{"formula": "gas-phase ion-pair formation e⁻ + Sn(nBu)Cl3 → SnCl3⁻ + nBu⁺ (rearranged) + e⁻", "xc": "PBE0-D3(BJ)//ωB97X-D3(BJ)", "remark": "not checked against measurements", "thermochemical threshold energy at 0 K [eV]": 5.78}
{"formula": "the gas-phase dissociative electron attachment e⁻ + WO2H2 → W(O)H2 + O⁻", "xc": "r2SCAN-D4//ωB97X-D3(BJ)", "remark": "not checked against measurements", "thermochemical threshold energy at 0 K [eV]": 6.20}
{"formula": "gas-phase dissociative ionization e⁻ + ZnMe2(SMe2) → ZnMe(SMe2) + CH3⁺ + 2 e⁻", "xc": "B2GP-PLYP-D3(BJ)//ωB97X-D3(BJ)", "remark": "not checked against measurements", "thermochemical threshold energy at 0 K [eV]": 12.88}
{"formula": "gas-phase dissociative electron attachment e⁻ + SnMe3(OiPr) → SnMe2(OiPr) + CH3⁻", "xc": "ωB97M-V//ωB97X-D3(BJ)", "remark": "not checked against measurements", "thermochemical threshold energy at 0 K [eV]": 2.89}
{"formula": "the gas-phase dissociative electron attachment e⁻ + MoCp2H2 → MoCpH2 + Cp⁻", "xc": "PBE0-D3(BJ)//ωB97X-D3(BJ)", "remark": "not checked against measurements", "thermochemical threshold energy at 0 K [eV]": 3.15}
{"formula": "gas-phase dissociative electron attachment e⁻ + InMe(SiH3) → InMe + SiH3⁻", "xc": "B2GP-PLYP-D3(BJ)//ωB97X-D3(BJ)", "remark": "not checked against measurements", "thermochemical threshold energy at 0 K [eV]": -0.18}
{"formula": "gas-phase ion-pair formation e⁻ + MoO2Cl(OMe) → MoOCl(OMe)⁺ + O⁻ + e⁻", "xc": "r2SCAN-D4//ωB97X-D3(BJ)", "remark": "not checked against measurements", "thermochemical threshold energy at 0 K [eV]": 13.11}
{"formula": "gas-phase DEA pathway of HfCl3(NH3) with HfCl3⁻ as the ionic fragment and NH3 as the neutral fragment", "xc": "CCSD(T)//ωB97X-D3(BJ)", "remark": "not checked against measurements", "thermochemical threshold energy at 0 K [eV]": -0.45}
{"formula": "the gas-phase dissociative ionization e⁻ + BOBr → BBr⁺ + O + 2 e⁻", "xc": "ωB97M-V//ωB97X-D3(BJ)", "remark": "not checked against measurements", "thermochemical threshold energy at 0 K [eV]": 18.00}
{"formula": "the gas-phase dissociative electron attachment e⁻ + SCl → S + Cl⁻", "xc": "CCSD(T)//ωB97X-D3(BJ)", "remark": "not checked against measurements", "thermochemical threshold energy at 0 K [eV]": -0.72}
{"formula": "the gas-phase dissociative electron attachment e⁻ + SnCl2Br → SnCl2⁻ + Br", "xc": "ωB97M-V//ωB97X-D3(BJ)", "remark": "not checked against measurements", "thermochemical threshold energy at 0 K [eV]": -0.33}
{"formula": "dissociative electron attachment to gas-phase InClBr2 yielding InClBr⁻ + Br", "xc": "ωB97M-V//ωB97X-D3(BJ)", "remark": "not checked against measurements", "thermochemical threshold energy at 0 K [eV]": -0.19}
{"formula": "gas-phase dissociative ionization e⁻ + Ga(OMe) → Ga + OCH3⁺ (rearranged) + 2 e⁻", "xc": "B2GP-PLYP-D3(BJ)//ωB97X-D3(BJ)", "remark": "not checked against measurements", "thermochemical threshold energy at 0 K [eV]": 11.32}
{"formula": "gas-phase dissociative electron attachment e⁻ + SbH2(tBu) → SbH(tBu) + H⁻", "xc": "CCSD(T)//ωB97X-D3(BJ)", "remark": "not checked against measurements", "thermochemical threshold energy at 0 K [eV]": 2.08}
{"formula": "gas-phase dissociative ionization e⁻ + MgCpH → MgCp⁺ + H + 2 e⁻", "xc": "ωB97M-V//ωB97X-D3(BJ)", "remark": "not checked against measurements", "thermochemical threshold energy at 0 K [eV]": 9.58}
{"formula": "reaction PCl2(NCO)(g) + e⁻ → PCl2⁺(g) + NCO(g) + 2e⁻", "xc": "PBE0-D3(BJ)//ωB97X-D3(BJ)", "remark": "not checked against measurements", "thermochemical threshold energy at 0 K [eV]": 12.22}